First-principles data

We ran r2SCAN+rVV10 on the nonpolar orthorhombic Pbcn polymorph of Hf0.5Zr0.5O2 at cation fractions of 6.25% Ba and 6.25% W (zero external stress, random alloy modelled by one Hf14Zr14Ba2W2O64 SQS) and found that its CN_eff(Ba) is 7.2, its average bond distance of Ba to its bonded neighbors is 2.563 Å, its CN_eff(Hf) is 5.7, its average bond distance of Hf to its bonded neighbors is 2.084 Å, its CN_eff(Zr) is 5.9 and its average bond distance of Zr to its bonded neighbors is 2.107 Å.